We ran r²SCAN on an As antisite on the Ga site adjacent to a B substitutional on Ga ($\mathrm{As_{Ga}}$–$\mathrm{B_{Ga}}$) in gallium arsenide (in its lowest form at each charge) and found that its lowest principal value of the elastic dipole (positive if it expands the crystal) (charge +1, Fermi level at the valence band top) is -8.2 eV, its middle principal value of the elastic dipole (positive if it expands the crystal) (charge +1, Fermi level at the valence band top) is -6.9 eV and its highest principal value of the elastic dipole (positive if it expands the crystal) (charge +1, Fermi level at the valence band top) is -2.1 eV. When an As antisite on the B site adjacent to a Si substitutional on B ($\mathrm{As_{B}}$–$\mathrm{Si_{B}}$) in zinc-blende boron arsenide (in its lowest form at each charge) is calculated with r²SCAN (remark: not checked against measurements), the lowest principal value of the elastic dipole (positive if it expands the crystal) (charge -1, Fermi level at the valence band top) is 22.4 eV, the middle principal value of the elastic dipole (positive if it expands the crystal) (charge -1, Fermi level at the valence band top) is 26.0 eV and the highest principal value of the elastic dipole (positive if it expands the crystal) (charge -1, Fermi level at the valence band top) is 32.1 eV. When Ru on Ga's site in zinc-blende GaP (F-43m) (in its lowest form at each charge) is calculated with DD-r2SCAN (remark: not checked against measurements), the lowest principal value of the elastic dipole (positive if it expands the crystal) (charge 0) is -4.7 eV, the middle principal value of the elastic dipole (positive if it expands the crystal) (charge 0) is -4.3 eV and the highest principal value of the elastic dipole (positive if it expands the crystal) (charge 0) is 2.1 eV. We ran DD-r2SCAN on B on Al's site next to Ca on Al's site in wurtzite AlN (P63mc) (in its lowest form at each charge) (remark: not checked against measurements) and found that its lowest principal value of the elastic dipole (positive if it expands the crystal) (charge -1, Fermi level at the valence band top) is -3.9 eV, its middle principal value of the elastic dipole (positive if it expands the crystal) (charge -1, Fermi level at the valence band top) is 9.1 eV and its highest principal value of the elastic dipole (positive if it expands the crystal) (charge -1, Fermi level at the valence band top) is 24.5 eV. When a La substitutional on Hf adjacent to a vacancy on the O sublattice ($\mathrm{La_{Hf}}$–$\mathrm{V_{O}}$) in hafnium silicate (I4$_{1}$/amd) (in its lowest form at each charge) is calculated with r²SCAN (remark: the supercell may bias an open shell's anisotropy; not checked against measurements), the lowest principal value of the elastic dipole (positive if it expands the crystal) (charge -2, Fermi level at the valence band top) is 14.4 eV, the middle principal value of the elastic dipole (positive if it expands the crystal) (charge -2, Fermi level at the valence band top) is 23.6 eV and the highest principal value of the elastic dipole (positive if it expands the crystal) (charge -2, Fermi level at the valence band top) is 28.3 eV. When a C substitutional on O adjacent to a Ga self-interstitial ($\mathrm{C_{O}}$–$\mathrm{Ga_{i}}$) in β-gallium oxide (in its lowest form at each charge) is calculated with HSE (remark: not checked against measurements), the lowest principal value of the elastic dipole (positive if it expands the crystal) (charge +3, Fermi level at the valence band top) is 15.1 eV, the middle principal value of the elastic dipole (positive if it expands the crystal) (charge +3, Fermi level at the valence band top) is 25.7 eV and the highest principal value of the elastic dipole (positive if it expands the crystal) (charge +3, Fermi level at the valence band top) is 28.8 eV. When an Al substitutional on Si adjacent to an Al substitutional on Si ($\mathrm{Al_{Si}}$–$\mathrm{Al_{Si}}$) in β-silicon nitride (in its lowest form at each charge) is calculated with HSE (remark: not checked against measurements), the lowest principal value of the elastic dipole (positive if it expands the crystal) (charge 0) is 0.0 eV, the middle principal value of the elastic dipole (positive if it expands the crystal) (charge 0) is 13.7 eV and the highest principal value of the elastic dipole (positive if it expands the crystal) (charge 0) is 17.4 eV. We ran r²SCAN on Au on a lattice site adjacent to an interstitial O atom ($\mathrm{Au_{Si}}$–$\mathrm{O_{i}}$) in silicon (in its lowest form at each charge) and found that its lowest principal value of the elastic dipole (positive if it expands the crystal) (charge 0) is 0.1 eV, its middle principal value of the elastic dipole (positive if it expands the crystal) (charge 0) is 4.6 eV and its highest principal value of the elastic dipole (positive if it expands the crystal) (charge 0) is 19.8 eV. When a Ca substitutional on La adjacent to a Hf substitutional on Al ($\mathrm{Ca_{La}}$–$\mathrm{Hf_{Al}}$) in rhombohedral lanthanum aluminate (in its lowest form at each charge) is calculated with HSEsol (remark: rough, as the host's stress is far from linear; depends on the cell's size; not checked against measurements), the lowest principal value of the elastic dipole (positive if it expands the crystal) (charge 0) is 6.7 eV, the middle principal value of the elastic dipole (positive if it expands the crystal) (charge 0) is 11.3 eV and the highest principal value of the elastic dipole (positive if it expands the crystal) (charge 0) is 33.3 eV. When a La substitutional on Hf adjacent to a vacancy on the O sublattice ($\mathrm{La_{Hf}}$–$\mathrm{V_{O}}$) in ordered Hf$_{0.5}$Zr$_{0.5}$O$_{2}$ (Pc) (an ordered alloy, in its lowest form at each charge) is calculated with r²SCAN (remark: the supercell may bias an open shell's anisotropy; not checked against measurements), the lowest principal value of the elastic dipole (positive if it expands the crystal) (charge 0) is 10.2 eV, the middle principal value of the elastic dipole (positive if it expands the crystal) (charge 0) is 12.6 eV and the highest principal value of the elastic dipole (positive if it expands the crystal) (charge 0) is 14.5 eV. When a Ba substitutional on Hf adjacent to an interstitial Cu atom ($\mathrm{Ba_{Hf}}$–$\mathrm{Cu_{i}}$) in monoclinic hafnium oxide (P2$_{1}$/c) (in its lowest form at each charge) is calculated with HSE (remark: not checked against measurements), the lowest principal value of the elastic dipole (positive if it expands the crystal) (charge -1, Fermi level at the valence band top) is 21.9 eV, the middle principal value of the elastic dipole (positive if it expands the crystal) (charge -1, Fermi level at the valence band top) is 31.9 eV and the highest principal value of the elastic dipole (positive if it expands the crystal) (charge -1, Fermi level at the valence band top) is 43.7 eV. When Mg on Al's site next to Zr on Al's site in α-Al2O3 (R-3c) (in its lowest form at each charge) is calculated with r²SCAN (remark: not checked against measurements), the lowest principal value of the elastic dipole (positive if it expands the crystal) (charge 0) is 19.9 eV, the middle principal value of the elastic dipole (positive if it expands the crystal) (charge 0) is 23.6 eV and the highest principal value of the elastic dipole (positive if it expands the crystal) (charge 0) is 25.8 eV.